* amorphous phase of InGaZnO$_{4}$ (3 K/ps quench), O atom (bonded to 2 In and 1 Zn; 2.97 Å from the defect) at an O vacancy (charge 0; the missing O was bonded to 2 Ga and 1 Zn; nearest metals Ga at 1.4 Å, Zn at 1.4 Å, Ga at 2.1 Å, Zn at 3.5 Å and Zn at 3.6 Å): HSE06 on r2SCAN geometries (remark: such values missed their lab check; a learned potential made the glass) NQCC C_Q for ¹⁷O 6.27 MHz
* a-SiO$_{2}$ with a surface OH coverage of 4.1 per nm², reaction O-H* + SiH3(NSi2H6) → O-SiH2(NSi2H6)* + H2, 1.45 nm² cell, gas at 10 Pa: transition-state theory on r2SCAN+rVV10 (remark: this method missed its lab check on sticking probabilities; one patch of a glass that a learned potential made; the slab has a lower form; with estimated vibrations) log10 of the net rate per site in s⁻¹ at 150 °C, ignoring competing reactions -9.8, log10 of the net rate per site in s⁻¹ at 250 °C, ignoring competing reactions -8.4, log10 of the net rate per site in s⁻¹ at 350 °C, ignoring competing reactions -7.4, log10 of the net rate per site in s⁻¹ at 450 °C, ignoring competing reactions -6.6